{"compound": "Ge(100)-(2×1):OH,H with one OH and one H per dimer and the OH groups aligned along one side of the row", "system": "reaction O-H* + GaMe3 → O-GaMe2* + CH4 (first ligand exchange), 1.28 nm² cell", "method": "r²SCAN+rVV10", "formed Ga-O bond length in the final state (FS) [Å]": 1.82}
{"compound": "silanol-terminated SiO₂(101) in the α-cristobalite structure, αOH = 4.9 OH/nm² (single silanols only)", "system": "reaction O-SiMe3* + GaMe3 → O-GaMe2* + SiMe4 (inhibitor's displacement; following O-H* + SiMe3(NMe2) → O-SiMe3* + HNMe2; the grafted Si is bonded to one O of the surface), 1.63 nm² cell", "method": "r²SCAN+rVV10", "formed Ga-O bond length in the final state (FS) [Å]": 1.83}